Computed values

With transition-state theory on ωB97M-V//r²SCAN+rVV10, we obtain for the reaction O-H* + LaCp3 → O-La(C5H5)2* + CpH (LaCp3 = tris(cyclopentadienyl)lanthanum) at a full inhibitor layer of (dimethylamino)trimethylsilane (bound by SiMe3(NMe2) + H* → SiC3H9* + C2H7N; 2.5 per nm²), less one molecule per cell, on amorphous HfO₂ with 6.7 OH/nm² (1.19 nm² periodic slab, gas held at 10 Pa) (remark: not checked against measurements; one patch of a glass that a learned potential made; with estimated vibrations) a Arrhenius activation energy of the reaction from the adsorbed state (250 °C) of 1.24 eV, a log10 of the rate constant of the reaction from the adsorbed state in s⁻¹ (250 °C) of 1.1, a log10 of the reverse rate constant in s⁻¹ (250 °C) of 7.2 and a log10 of the reaction probability per collision (250 °C) of -4.3.